First-principles data

At the PET-OMat-S (machine-learned potential) level, BaHfSb2 [I4/mmm] shows a formation energy per atom of -0.60 eV atom⁻¹. At the GGA-PBE level, Zr2Mo2InTe8 [Imm2, #44] (+1% biaxial strain in the (001) plane, other dimensions held) shows a D(E) averaged from about 0.4 eV below to about 0.4 eV above E_F of 0.361 states/eV per atom, a near-E_F spin polarization of -6.23 %, a maximum local spin moment of 0.167 μ_B, a strain energy of 1.591 meV atom⁻¹ and an average of the two in-plane principal stresses (tension taken as positive) of 1.003 GPa. At the WC level, LaIr3Si2 [P6/mmm] shows a D(E) averaged from about 0.2 eV below to about 0.2 eV above E_F of 0.318 states/eV per atom. According to PET-OMat-S (machine-learned potential), Ga2PCl [P3m1, #156] (remark: doubtful: it includes the strain energy of another functional's geometry) has a formation energy per atom of -0.34 eV atom⁻¹. According to GGA-PBE, Cs4PtPdF12 [R-3m, #166] has an atomic volume of 21.8 Å^3/atom. According to GGA-PBEsol, PtNi3SiGe3 [Pm, #6] (-2.4% biaxial strain in the (001) plane) has an atomic volume of 13.4 Å^3/atom. At the GGA-PBE level, PdNi3 [C2/m] (+2.4% uniaxial strain along [001]) shows an atomic volume of 12.2 Å^3/atom. According to HSE06@PBE, InGaAlAs3 [Cm, #8] has a theoretical direct band gap of 0.753 eV. According to DFT-LDA, In2AlGaO6 [R3, #146] (-1.2% biaxial strain in the (0001) plane) has a theoretical direct band gap of 2.047 eV. At the RPBE level, SrAl2HfO6 [Imm2] (remark: doubtful: it includes the strain energy of another functional's geometry) shows a formation energy per atom of -2.94 eV atom⁻¹. At the r²SCAN level, LaBiGa2O6 [P-3m1] (on the lattice of LaBiAl2O6) shows a theoretical direct band gap of 3.201 eV. According to GGA-PBE, Pd2Co3 [R-3m, #166] has an atomic volume of 12.9 Å^3/atom. According to GFN1-xTB (tight binding), SnSi4C5 [P3m1] (+1.5% uniaxial strain along [11-20]) has an atomic volume of 11.8 Å^3/atom. According to r²SCAN, In4AlN2Sb3 [R3m, #160] has a theoretical band gap of 0.00 eV. According to HSE06@PBE, RbLiTa2O6 [Pmm2, #25] (+1% uniaxial strain along [100]) has a theoretical direct band gap of 4.123 eV. At the DFT-LDA level, hexagonal CsMgCl3 (-4.5% biaxial strain in the (0001) plane) shows a minimum optical phonon frequency ω_min at the Γ point (imaginary modes negative) of 47.93 1/cm. According to PET-OMat-S (machine-learned potential), ordered Ta0.5Nb0.5Ru [P4mm, #99] has a Voigt–Reuss–Hill shear modulus of 67.01 GPa, a Hill Young's modulus E_H of 182.4 GPa, an elastic tensor component C11 of 323.1 GPa, an elastic tensor component C12 of 141.5 GPa, an elastic tensor component C13 of 186.2 GPa and an elastic tensor component C33 of 300.0 GPa. According to SevenNet-0 (machine-learned potential), ordered CdS0.8Te0.2 [R3m, #160] (-0.75% uniaxial strain along [0001]) has a strain energy of 0.266 meV atom⁻¹ and a uniaxial tensile stress (negative in compression) of -0.405 GPa. According to DFT-LDA, rock-salt InAs [Fm-3m, #225] has a D(E) averaged from about 0.2 eV below to about 0.2 eV above E_F of 0.562 states/eV per atom and a mean Fermi velocity ⟨v_F⟩ of 8.563 10⁵ m/s. At the GFN1-xTB (tight binding) level, an ultrathin sheet of ZrS2 (-0.75% uniaxial strain along a shortest lattice vector) shows a strain energy of 0.338 meV atom⁻¹ and a uniaxial stress (tension positive) of -0.351 N/m. According to EAM (force field), WRe [Cmmm, #65] (+1% biaxial strain in the (100) plane) has a strain energy of 3.865 meV atom⁻¹ and an average of the two in-plane principal stresses (tension taken as positive) of 4.083 GPa. According to PET-OMat-S+D3(BJ) (machine-learned potential), zinc-blende InP (+2% biaxial strain in the (001) plane) has a strain energy of 4.900 meV atom⁻¹ and an average of the two in-plane principal stresses (tension taken as positive) of 1.541 GPa. At the WC level, TiW [Cmmm] (+1.5% uniaxial strain along [010]) shows a D(E) averaged from about 0.2 eV below to about 0.2 eV above E_F of 1.325 states/eV per atom and a mean Fermi velocity ⟨v_F⟩ of 4.191 10⁵ m/s. At the CHGNet 0.3.0 (machine-learned potential) level, BaSrTi2O6 [Fm-3m, #225] (remark: without LO-TO splitting) shows a highest Γ-point phonon frequency of 763 1/cm.